Computed values

amorphous InGaZnO<sub>4</sub> cooled from the melt at 3 K/ps, O atom (bonded to 2 In and 1 Zn; 1.82 Å from the defect) at interstitial H (charge -1; as a hydroxyl; nearest metals In at 2.5 Å, In at 2.5 Å, In at 2.7 Å, Zn at 2.8 Å and Zn at 2.8 Å)
functional: LAK on r2SCAN geometries
remark: such values missed their lab check; a learned potential made the glass; it may ionize in a larger cell; metals trap two of the electrons, and in HSE06 such forms are almost never as stable as charge +1; includes a lasting rearrangement of the glass
¹⁷O quadrupole coupling constant (C_Q): 2.80 MHz